Simulation summary

GGA-PBEsol gives W2Ta2C3 in C2/m (remark: without LO-TO splitting) a highest phonon wavenumber at q = 0 (without LO–TO splitting) of 733 cm^-1.
r²SCAN predicts that Bi5As4Se in Immm has an atomic volume of 27.3 Å3/atom.
r2SCAN+rVV10 predicts that C10H10F6ClN2P in C2/m (+1.5% shear strain between [100] and [010]) (remark: doubtful: the differences between the cells may be largely numerical noise or rounding) has a calculated bandgap energy of 4.55 eV.
AM05 gives Ca2BO3F in R-3c an elastic stiffness coefficient c11 of 80.00 GPa, an elastic stiffness coefficient c12 of 42.89 GPa, an elastic stiffness coefficient c13 of 44.25 GPa, an elastic stiffness coefficient c33 of 77.57 GPa and an elastic stiffness coefficient c44 of 0.44 GPa.
GGA-PBEsol gives Cu3Al intermetallic in Pmmn a density of electronic states g(E) within roughly 0.2 eV on either side of the Fermi level of 0.316 states/eV per atom.
r²SCAN predicts that InB4Sb5 in Imm2 has a density of electronic states g(E) within roughly 0.2 eV on either side of the Fermi level of 0.074 states/eV per atom.
PET-OMat-S (machine-learned potential) gives TiZrBi intermetallic in P4/nmm (remark: doubtful: the cell is unstable against strain in DFT) a B0 of 79 GPa.
HSEsol predicts that LiClF in I4/mmm has a calculated Eg (direct) of 3.026 eV.
v2-sregTM gives BaPO3 in Fm-3m an electron band mass of 0.33 m₀.
GGA-PBEsol predicts that CaB4O7 in Cmcm has an electron band mass of 0.73 m₀.
HISS gives C10H24Cu2N4O8 in P-1 (at 2 GPa) (remark: not the ground state) a largest local magnetic moment (spin contribution) of 0.749 Bohr magnetons.
SevenNet-l3i5 (machine-learned potential) predicts that La4AsSe2S in Fmmm has an isotropic shear modulus μ (Hill approximation) of 29.84 GPa, an aggregate Young's modulus Y (VRH) of 78.58 GPa, a Poisson's ratio (Voigt–Reuss–Hill average) of 0.317, a longitudinal sound speed in the polycrystalline material of 4.265 km s⁻¹, a vt (polycrystal) of 2.209 km s⁻¹ and a Debye temperature (elastic) of 242.9 K.
r²SCAN predicts that TaIrNi2 intermetallic in P4/mmm (on the lattice of TaCoNi2) has an elastic stiffness coefficient c13 of 292.4 GPa, an elastic stiffness coefficient c33 of 549.9 GPa, an elastic stiffness coefficient c44 of 214.3 GPa, a largest local magnetic moment (spin contribution) of 0.000 Bohr magnetons, a Poisson's ratio (Voigt–Reuss–Hill average) of 0.311 and a longitudinal sound speed in the polycrystalline material of 6.160 km s⁻¹.
GGA-PBEsol gives hafnium tin zinc nitride (HfSnZnN) in Cmcm a density of electronic states g(E) within roughly 0.2 eV on either side of the Fermi level of 0.280 states/eV per atom.
TASK gives zirconium indium boride (Zr2InB) in R-3m a density of electronic states g(E) within roughly 0.2 eV on either side of the Fermi level of 0.461 states/eV per atom and an average Fermi velocity of 5.330 10⁵ m/s.
WC predicts that molybdenum phosphide (MoP) in P6_3/mmc (+2% biaxial strain in the (0001) plane, other dimensions held) has a density of electronic states g(E) within roughly 0.2 eV on either side of the Fermi level of 0.442 states/eV per atom and an average Fermi velocity of 5.674 10⁵ m/s.
r²SCAN gives Al6N3As2P in Cm a density of electronic states g(E) within roughly 0.4 eV on either side of the Fermi level of 0.031 states/eV per atom.
optB88-vdW predicts that NbNi6Ge6 in P6/mmm has an E_form of -0.24 eV atom⁻¹.
GGA-PBEsol predicts that ordered Sn0.375Ge0.625Te in Cm has an atomic volume of 27.8 Å3/atom.
MVS predicts that Cs2InCrCl6 in Fm-3m (on the lattice of Cs2InCrBr6) has a magnetization M of 0.30 μB per atom.
r²SCAN predicts that Ru9Co intermetallic in P-6m2 has an atomic volume of 13.3 Å3/atom.
LDA gives Cs2SiH6 in Fm-3m an E_form of -0.36 eV atom⁻¹.
PET-OMat-S (machine-learned potential) gives NaLaIn2I6 in R3 (-4.5% uniaxial strain along [0001]) a ΔE vs. the undeformed cell of 2.356 meV per atom and a uniaxial stress (+ tensile, − compressive) of -0.352 GPa.
mBEEF predicts that AmOCl in P4/nmm (+1.5% uniaxial strain along [110]) (remark: doubtful) has a density of electronic states g(E) within roughly 0.2 eV on either side of the Fermi level of 1.470 states/eV per atom and a spin polarization P close to the Fermi level of 100 %.
HSE06 predicts that calcium magnesium tin phosphide (CaMgSn2P4) in I-4 has an E_form of -0.42 eV atom⁻¹.
MACE-MPA-0 (machine-learned potential) gives Sc2PtGa in P4/mmm a lowest optical phonon frequency at Γ (imaginary shown as negative) of 86.78 cm^-1.
r²SCAN gives molybdenum iridium nickel silicide (Mo2IrNiSi2) in F-43m (at 4 GPa) a lattice constant a of 11.32 Å, a volumetric mass density of 9.133 g/cm³, an avg. NN distance rNN of 2.394 Å, a shortest bond length from Ir to its first coordination sphere of 2.440 Å, a first-shell Ir bond distance (max.) of 2.553 Å and a change in cell volume of -1.765 %.
r²SCAN gives magnesium tin selenide (MgSnSe2) in P4/mmm an E_form of -0.84 eV atom⁻¹.
LDA predicts that ReTe2Cl12 in P-1 (-1.2% uniaxial strain along [001]) has a largest local magnetic moment (spin contribution) of 1.931 Bohr magnetons.
rev-vdW-DF2 predicts that vanadium zirconium platinum sulfide (VZrPt2S8) in P3m1 (at 0.5 GPa) has an atomic volume of 18.8 Å3/atom.
r²SCAN predicts that K4Au2PBi in Amm2 (-1% uniaxial strain along [100]) (remark: doubtful) has a harmonic mean of the directional hole effective masses of 1.241 m₀.
DD-r2SCANH predicts that C8H16N2O8S2 in P-1 (at 3 GPa) has a calculated bandgap energy of 6.30 eV.